Calculated properties

Zn substituting for Ni in NiCuGa4 [Fmmm] (1 in 4) was studied in DFT (PBEsol), where its N(E) within ~0.4 eV of E_F equals 0.397 states/eV per atom.
Within OFR2, Pd_Ir in UIrSi3 [No. 107] (site fraction 1/5) is found to have a N(E) within ~0.4 eV of E_F of 0.784 states/eV per atom, an electron spin polarization in an energy window around E_F of 55.70 %, a total magnetic moment per cell of 12.34 μ_B and a maximum local spin moment of 2.260 μ_B.
Within DFT (PBEsol), Hf_Zr in ZrNb3Fe8 [No. 160] (site fraction 1/4) is found to have a N(E) within ~0.4 eV of E_F of 1.295 states/eV per atom, an electron spin polarization in an energy window around E_F of -9.63 %, a total magnetic moment per cell of 30.57 μ_B and a maximum local spin moment of 1.272 μ_B.
A neutral Al vacancy in Ti5Ru4Al [P4/mmm] (40-atom cell) was studied in HSE06 hybrid DFT, where its N(E) within ~0.4 eV of E_F equals 0.274 states/eV per atom.